[HSE] (100) Ga5As3Sb2 surface (I-4m2), 4.1 Å thick layer: EA = 3.70 eV
[TASK] YAgSe2 (P-421m), (100) surface, 16.6 Å film: EA = 3.86 eV
[HSE12s] B2S2O9, neutral Vac_{O} center (site 5 of 5) in a sheet, 52-atom simulation cell (remark: doubtful): EA = 2.12 eV
[DFT-LDA] (100) Mg2Cd3Te5 surface (Imm2), 9.2 Å thick layer: EA = 4.00 eV